DFT results

| compound | space group | system | theory | remark | DOS near E_F (about ±0.2 eV) [states/eV per atom] |
|---|---|---|---|---|---|
| BaPdInSn2 | I4mm | (1 0 0) surface plane, 9.7 Å thick layer | DFT (PBEsol) | - | 0.610 |
| Au4In2SnSb | I4/mmm | - | hybrid DFT (HSE06) | doubtful | 0.281 |
| TiNi4P2 | P42/mnm | (0 0 1) surface plane, 8.8 Å thick layer | DFT (r2SCAN) | - | 0.818 |
| Ta2Co3Si | P63/mmc | (10-10) surface, 8.3 Å film | hybrid DFT (HSE06) | - | 0.630 |
| TiNb3Ga2 | - | film with its surfaces parallel to the (010) planes, approximately 13 Å thick, indexed in the unit cell of the ordered structure | DFT (r2SCAN) | - | 0.928 |
| Au5Sn4 | I4/m | (001) surface, 8.1 Å film | DFT (r2SCAN) | doubtful | 0.382 |
| Sc4ZrCu5 | P4/mmm | - | r2SCAN+rVV10 | - | 0.789 |
| Nb2Co | I4/mcm | (1 0 1) surface plane, 7.7 Å thick layer | DFT (PBEsol) | - | 1.216 |